Calculated properties

With rev-vdW-DF2, we obtain for Mo(110) with adsorbed ZnF (remark: this method missed its lab check; some starts fell apart, so it may be short-lived) an E_f [reference phases: Zn(s), HF(g), H2(g)] of -1.35 eV.